First-principles data

| crystal | system | functional | net spin on all the Hf atoms [electrons] | net spin on all the O atoms [electrons] | net spin on all the V atoms [electrons] |
|---|---|---|---|---|---|
| monoclinic HfO$_2$ | substitutional vanadium impurity at the Hf site, charge state -2, total spin 3/2, approximate point group C1 | PBEsol on HSE06 geometries | 0.15 | 0.32 | 2.53 |